Computed values

r²SCAN gives an O atom (bonded to 4 In; 2.63 Å from the defect) at an O vacancy holding two H (charge +2; as one H on metal and a hydroxyl; the missing O was bonded to 3 In; nearest metals In at 1.9 Å, In at 2.2 Å, In at 2.7 Å, In at 3.1 Å and In at 3.3 Å) in amorphous indium-zinc oxide (5:1 In:Zn) (remark: not checked against measurements; a learned potential made the glass; without the cell's charged background, about 0.2 eV higher per unit of positive charge; with the core hole its sign may differ) an initial-state O 1s core-level binding energy shift relative to the O average in the defect-free film of 0.01 eV and an O 1s binding energy shift in the initial-state approximation, relative to the same atom without the defect of -0.02 eV.
r²SCAN predicts that an O atom (bonded to 3 Ga; 3.26 Å from the defect) at an O vacancy (charge 0; the missing O was bonded to 1 In, 1 Ga and 1 Zn; nearest metals Ga at 1.5 Å, In at 1.8 Å, Zn at 2.5 Å, Ga at 3.3 Å and Ga at 3.5 Å) in amorphous In-Ga-Zn oxide (In:Ga:Zn = 1:4:1) (remark: not checked against measurements; a learned potential made the glass; with the core hole its sign may differ) has an initial-state O 1s core-level binding energy shift relative to the O average in the defect-free film of 0.21 eV and an O 1s binding energy shift in the initial-state approximation, relative to the same atom without the defect of -0.12 eV.
r²SCAN predicts that an O atom (bonded to 2 In and 1 Ga; 2.66 Å from the defect) at interstitial H (charge -1; as a hydroxyl; nearest metals Zn at 2.4 Å, Ga at 2.6 Å, In at 2.7 Å, In at 2.8 Å and Ga at 3.0 Å) in non-crystalline In–Ga–Zn oxide with [In]:[Ga]:[Zn] = 2:3:1 (remark: not checked against measurements; a learned potential made the glass; it may ionize in a larger cell; metals trap two of the electrons, and in HSE06 such forms are almost never as stable as charge +1; without the cell's charged background, about 0.2 eV higher per unit of positive charge; with the core hole its sign may differ) has an initial-state O 1s core-level binding energy shift relative to the O average in the defect-free film of -0.45 eV and an O 1s binding energy shift in the initial-state approximation, relative to the same atom without the defect of -0.87 eV.
r²SCAN gives an O atom (bonded to 2 In, 1 Ga and 1 Zn; 3.25 Å from the defect) at interstitial H (charge +1; as a hydroxyl; nearest metals In at 2.7 Å, Zn at 2.7 Å, Zn at 2.8 Å, In at 2.8 Å and In at 2.9 Å) in non-crystalline In–Ga–Zn oxide with [In]:[Ga]:[Zn] = 4:1:1 (remark: not checked against measurements; a learned potential made the glass; without the cell's charged background, about 0.2 eV higher per unit of positive charge; with the core hole its sign may differ) an initial-state O 1s core-level binding energy shift relative to the O average in the defect-free film of 0.30 eV and an O 1s binding energy shift in the initial-state approximation, relative to the same atom without the defect of 0.15 eV.
r²SCAN gives an O atom (bonded to 1 In and 2 Ga; 2.55 Å from the defect) at an O vacancy holding one H (charge -1; as H on metal; the missing O was bonded to 3 Ga; nearest metals Ga at 1.6 Å, Ga at 2.1 Å, Ga at 2.9 Å, In at 3.1 Å and In at 3.4 Å) in amorphous indium-gallium oxide (1:2 In:Ga) (remark: not checked against measurements; a learned potential made the glass; metals trap two of the electrons, and in HSE06 such forms are almost never as stable as charge +1; includes a lasting rearrangement of the glass; without the cell's charged background, about 0.2 eV higher per unit of positive charge; with the core hole its sign may differ) an initial-state O 1s core-level binding energy shift relative to the O average in the defect-free film of 0.27 eV and an O 1s binding energy shift in the initial-state approximation, relative to the same atom without the defect of 0.24 eV.
r²SCAN gives an O atom (bonded to 2 In and 1 Zn; 2.82 Å from the defect) at interstitial H (charge -1; as a hydroxyl; nearest metals In at 2.6 Å, Zn at 2.6 Å, Zn at 2.6 Å, In at 2.7 Å and In at 2.8 Å) in non-crystalline In–Ga–Zn oxide with [In]:[Ga]:[Zn] = 2:1:2 (remark: not checked against measurements; a learned potential made the glass; it may ionize in a larger cell; metals trap two of the electrons, and in HSE06 such forms are almost never as stable as charge +1; without the cell's charged background, about 0.2 eV higher per unit of positive charge; with the core hole its sign may differ) an initial-state O 1s core-level binding energy shift relative to the O average in the defect-free film of -0.34 eV and an O 1s binding energy shift in the initial-state approximation, relative to the same atom without the defect of -0.17 eV.
r²SCAN predicts that an O atom (bonded to 2 Ga and 2 Zn; 3.83 Å from the defect) at interstitial H (charge -1; as a hydroxyl; nearest metals Zn at 2.2 Å, Ga at 2.5 Å, Zn at 2.5 Å, Zn at 2.7 Å and Ga at 3.0 Å) in amorphous gallium-zinc oxide (1:1 Ga:Zn) (remark: not checked against measurements; a learned potential made the glass; metals trap two of the electrons; without the cell's charged background, about 0.2 eV higher per unit of positive charge; with the core hole its sign may differ) has an initial-state O 1s core-level binding energy shift relative to the O average in the defect-free film of -0.15 eV and an O 1s binding energy shift in the initial-state approximation, relative to the same atom without the defect of -0.11 eV.
r²SCAN predicts that an O atom (bonded to 2 Ga and 1 Zn; 2.70 Å from the defect) at an O vacancy (charge 0; the missing O was bonded to 1 In and 2 Ga; nearest metals Ga at 1.8 Å, In at 1.8 Å, Ga at 2.8 Å, Ga at 3.3 Å and Zn at 3.3 Å) in non-crystalline In–Ga–Zn oxide with [In]:[Ga]:[Zn] = 1:3:2 (remark: not checked against measurements; a learned potential made the glass; with the core hole its sign may differ) has an initial-state O 1s core-level binding energy shift relative to the O average in the defect-free film of -0.37 eV and an O 1s binding energy shift in the initial-state approximation, relative to the same atom without the defect of -0.09 eV.
r²SCAN gives an O atom (bonded to 3 Ga; 2.48 Å from the defect) at an O vacancy (charge +2; the missing O was bonded to 3 Ga; nearest metals Ga at 1.8 Å, Ga at 2.0 Å, Ga at 2.4 Å, Ga at 3.2 Å and Ga at 3.2 Å) in amorphous Ga-Zn oxide (Ga:Zn = 5:1) (remark: not checked against measurements; a learned potential made the glass; without the cell's charged background, about 0.2 eV higher per unit of positive charge; with the core hole its sign may differ) an initial-state O 1s core-level binding energy shift relative to the O average in the defect-free film of 0.17 eV and an O 1s binding energy shift in the initial-state approximation, relative to the same atom without the defect of -0.02 eV.
r²SCAN predicts that an O atom (bonded to 2 Ga and 1 Zn; 3.38 Å from the defect) at interstitial H (charge -1; as H on metal; nearest metals Zn at 1.7 Å, Ga at 1.7 Å, Zn at 2.6 Å, Ga at 3.2 Å and In at 3.3 Å) in non-crystalline In–Ga–Zn oxide with [In]:[Ga]:[Zn] = 1:1:2 (remark: not checked against measurements; a learned potential made the glass; usually not the lowest form at this charge; includes a lasting rearrangement of the glass; without the cell's charged background, about 0.2 eV higher per unit of positive charge; with the core hole its sign may differ) has an initial-state O 1s core-level binding energy shift relative to the O average in the defect-free film of 0.23 eV and an O 1s binding energy shift in the initial-state approximation, relative to the same atom without the defect of 0.01 eV.
r²SCAN gives an O atom (bonded to 2 In and 2 Zn; 3.41 Å from the defect) at interstitial H (charge +1; as a hydroxyl; nearest metals Zn at 2.4 Å, Ga at 2.5 Å, In at 2.7 Å, In at 2.7 Å and In at 3.0 Å) in non-crystalline In–Ga–Zn oxide with [In]:[Ga]:[Zn] = 5:1:6 (remark: not checked against measurements; a learned potential made the glass; includes a lasting rearrangement of the glass; without the cell's charged background, about 0.2 eV higher per unit of positive charge; with the core hole its sign may differ) an initial-state O 1s core-level binding energy shift relative to the O average in the defect-free film of 0.45 eV and an O 1s binding energy shift in the initial-state approximation, relative to the same atom without the defect of 0.12 eV.
r²SCAN gives an O atom (bonded to 1 In, 1 Ga and 1 Zn; 3.29 Å from the defect) at an O vacancy (charge 0; the missing O was bonded to 3 Zn; nearest metals Zn at 1.6 Å, Zn at 1.7 Å, Zn at 2.1 Å, Zn at 3.0 Å and Zn at 3.0 Å) in non-crystalline In–Ga–Zn oxide with [In]:[Ga]:[Zn] = 1:1:4 (remark: not checked against measurements; a learned potential made the glass; with the core hole its sign may differ) an initial-state O 1s core-level binding energy shift relative to the O average in the defect-free film of 0.12 eV and an O 1s binding energy shift in the initial-state approximation, relative to the same atom without the defect of -0.10 eV.
r²SCAN gives an O atom (bonded to 1 In and 3 Zn; 3.44 Å from the defect) at an O vacancy (charge 0; the missing O was bonded to 4 Zn; nearest metals Zn at 1.6 Å, Zn at 1.8 Å, Zn at 1.9 Å, Zn at 2.1 Å and Zn at 3.5 Å) in amorphous indium-zinc oxide (1:3 In:Zn) (remark: not checked against measurements; a learned potential made the glass; with the core hole its sign may differ) an initial-state O 1s core-level binding energy shift relative to the O average in the defect-free film of 0.52 eV and an O 1s binding energy shift in the initial-state approximation, relative to the same atom without the defect of 0.11 eV.
r²SCAN predicts that an O atom (bonded to 1 Ga and 3 Zn; 3.80 Å from the defect) at interstitial H (charge +1; as a hydroxyl; nearest metals Zn at 2.5 Å, In at 2.5 Å, In at 2.8 Å, In at 2.9 Å and Ga at 2.9 Å) in non-crystalline In–Ga–Zn oxide with [In]:[Ga]:[Zn] = 3:1:2 (remark: not checked against measurements; a learned potential made the glass; without the cell's charged background, about 0.2 eV higher per unit of positive charge; with the core hole its sign may differ) has an initial-state O 1s core-level binding energy shift relative to the O average in the defect-free film of 0.48 eV and an O 1s binding energy shift in the initial-state approximation, relative to the same atom without the defect of 0.04 eV.
r²SCAN gives an O atom (bonded to 2 In and 1 Ga; 3.81 Å from the defect) at interstitial H (charge +1; as a hydroxyl; nearest metals Ga at 2.4 Å, In at 2.6 Å, Ga at 2.7 Å, Ga at 3.1 Å and Ga at 3.2 Å) in non-crystalline In–Ga–Zn oxide with [In]:[Ga]:[Zn] = 3:2:1 (remark: not checked against measurements; a learned potential made the glass; includes a lasting rearrangement of the glass; without the cell's charged background, about 0.2 eV higher per unit of positive charge; with the core hole its sign may differ) an initial-state O 1s core-level binding energy shift relative to the O average in the defect-free film of -0.06 eV and an O 1s binding energy shift in the initial-state approximation, relative to the same atom without the defect of 0.14 eV.
r²SCAN predicts that an O atom (bonded to 2 Ga and 2 Zn; 3.64 Å from the defect) at interstitial H (charge -1; as H on metal; nearest metals Ga at 1.6 Å, Zn at 2.1 Å, Zn at 2.8 Å, Ga at 2.9 Å and Zn at 3.5 Å) in amorphous Ga-Zn oxide (Ga:Zn = 2:1) (remark: not checked against measurements; a learned potential made the glass; usually not the lowest form at this charge; includes a lasting rearrangement of the glass; without the cell's charged background, about 0.2 eV higher per unit of positive charge; with the core hole its sign may differ) has an initial-state O 1s core-level binding energy shift relative to the O average in the defect-free film of 0.14 eV and an O 1s binding energy shift in the initial-state approximation, relative to the same atom without the defect of -0.20 eV.
r²SCAN gives an O atom (bonded to 1 In and 3 Zn; 2.87 Å from the defect) at interstitial H (charge -1; as a hydroxyl; nearest metals Zn at 2.5 Å, Zn at 2.6 Å, Zn at 2.6 Å, In at 2.7 Å and In at 2.8 Å) in amorphous In-Zn oxide (In:Zn = 2:1) (remark: not checked against measurements; a learned potential made the glass; it may ionize in a larger cell; metals trap two of the electrons, and in HSE06 such forms are almost never as stable as charge +1; without the cell's charged background, about 0.2 eV higher per unit of positive charge; with the core hole its sign may differ) an initial-state O 1s core-level binding energy shift relative to the O average in the defect-free film of 0.17 eV and an O 1s binding energy shift in the initial-state approximation, relative to the same atom without the defect of -0.13 eV.
r²SCAN gives an O atom (bonded to 2 In, 1 Ga and 1 Zn; 3.47 Å from the defect) at an O vacancy holding two H (charge +2; as one H on metal and a hydroxyl; the missing O was bonded to 4 In; nearest metals In at 2.1 Å, In at 2.5 Å, In at 2.6 Å, In at 3.1 Å and In at 3.7 Å) in amorphous In-Ga-Zn oxide (In:Ga:Zn = 3:1:1) (remark: not checked against measurements; a learned potential made the glass; without the cell's charged background, about 0.2 eV higher per unit of positive charge; with the core hole its sign may differ) an initial-state O 1s core-level binding energy shift relative to the O average in the defect-free film of 0.50 eV and an O 1s binding energy shift in the initial-state approximation, relative to the same atom without the defect of -0.14 eV.
r²SCAN predicts that an O atom (bonded to 3 In and 1 Ga; 3.07 Å from the defect) at an O vacancy holding one H (charge -1; as H on metal; the missing O was bonded to 2 In and 1 Ga; nearest metals In at 1.6 Å, Ga at 1.8 Å, In at 2.2 Å, In at 3.5 Å and In at 3.5 Å) in amorphous In-Ga oxide (In:Ga = 2:1) (remark: not checked against measurements; a learned potential made the glass; it may ionize in a larger cell; metals trap two of the electrons, and in HSE06 such forms are almost never as stable as charge +1; without the cell's charged background, about 0.2 eV higher per unit of positive charge; with the core hole its sign may differ) has an initial-state O 1s core-level binding energy shift relative to the O average in the defect-free film of 0.45 eV and an O 1s binding energy shift in the initial-state approximation, relative to the same atom without the defect of -0.05 eV.
r²SCAN predicts that an O atom (bonded to 3 In and 1 Zn; 3.10 Å from the defect) at an O vacancy holding one H (charge -1; as H on metal; the missing O was bonded to 4 Zn; nearest metals Zn at 1.8 Å, Zn at 1.8 Å, Zn at 2.0 Å, Zn at 2.1 Å and Zn at 2.9 Å) in amorphous indium-zinc oxide (1:2 In:Zn) (remark: not checked against measurements; a learned potential made the glass; it may ionize in a larger cell; metals trap two of the electrons, and in HSE06 such forms are almost never as stable as charge +1; without the cell's charged background, about 0.2 eV higher per unit of positive charge; with the core hole its sign may differ) has an initial-state O 1s core-level binding energy shift relative to the O average in the defect-free film of 0.39 eV and an O 1s binding energy shift in the initial-state approximation, relative to the same atom without the defect of 0.07 eV.
r²SCAN gives an O atom (bonded to 4 Ga; 3.33 Å from the defect) at interstitial H (charge -1; as H on metal; nearest metals Ga at 1.6 Å, Ga at 2.8 Å, Ga at 2.9 Å, Ga at 3.0 Å and Ga at 3.2 Å) in amorphous Ga$_{2}$O$_{3}$ (remark: not checked against measurements; a learned potential made the glass; usually not the lowest form at this charge; without the cell's charged background, about 0.2 eV higher per unit of positive charge; with the core hole its sign may differ) an initial-state O 1s core-level binding energy shift relative to the O average in the defect-free film of -0.59 eV and an O 1s binding energy shift in the initial-state approximation, relative to the same atom without the defect of -0.09 eV.
r²SCAN gives an O atom (bonded to 1 In and 3 Zn; 2.78 Å from the defect) at interstitial H (charge -1; as a hydroxyl; nearest metals Zn at 2.5 Å, Zn at 2.5 Å, Zn at 2.6 Å, Zn at 2.7 Å and In at 2.9 Å) in amorphous indium-zinc oxide (1:5 In:Zn) (remark: not checked against measurements; a learned potential made the glass; it may ionize in a larger cell; metals trap two of the electrons, and in HSE06 such forms are almost never as stable as charge +1; includes a lasting rearrangement of the glass; without the cell's charged background, about 0.2 eV higher per unit of positive charge; with the core hole its sign may differ) an initial-state O 1s core-level binding energy shift relative to the O average in the defect-free film of 0.15 eV and an O 1s binding energy shift in the initial-state approximation, relative to the same atom without the defect of 0.04 eV.
r²SCAN gives an O atom (bonded to 1 In and 2 Ga; 3.62 Å from the defect) at interstitial H (charge -1; as H on metal; nearest metals In at 1.8 Å, In at 2.0 Å, Ga at 2.8 Å, Ga at 2.8 Å and In at 3.2 Å) in amorphous indium-gallium oxide (1:5 In:Ga) (remark: not checked against measurements; a learned potential made the glass; usually not the lowest form at this charge; includes a lasting rearrangement of the glass; without the cell's charged background, about 0.2 eV higher per unit of positive charge; with the core hole its sign may differ) an initial-state O 1s core-level binding energy shift relative to the O average in the defect-free film of 0.32 eV and an O 1s binding energy shift in the initial-state approximation, relative to the same atom without the defect of 0.03 eV.
r²SCAN predicts that an O atom (bonded to 4 Zn; 2.82 Å from the defect) at an O vacancy with one H 3.7 Å away (charge -1; as H on metal; the missing O was bonded to 1 Ga and 3 Zn; the metals nearest to the vacant site are Ga at 1.3 Å, Ga at 1.7 Å, Zn at 2.3 Å, Zn at 3.3 Å and Zn at 3.4 Å) in amorphous In-Ga-Zn oxide (In:Ga:Zn = 1:3:6) (remark: not checked against measurements; a learned potential made the glass; metals trap two of the electrons, and in HSE06 such forms are almost never as stable as charge +1; without the cell's charged background, about 0.2 eV higher per unit of positive charge; with the core hole its sign may differ) has an initial-state O 1s core-level binding energy shift relative to the O average in the defect-free film of 0.02 eV and an O 1s binding energy shift in the initial-state approximation, relative to the same atom without the defect of -0.25 eV.